Calculations on a two-dimensional crystal of BiSbSeTe2 (+2% equibiaxial in-plane strain) with DFT (PBEsol) yield a computed band gap of 0.51 eV. Calculations on cubic PbCsBr3 (Pm-3m, #221) with TPSS yield a computed band gap of 1.93 eV. With GW (G₀W₀@LDA), we obtain for wurtzite CuCl (P63mc) a computed band gap of 1.82 eV. When CuCl (F-43m) is measured, the band gap is 3.3 eV. With r2SCAN meta-GGA, we obtain for TiSi2O6 (C2, #5) a computed band gap of 4.72 eV.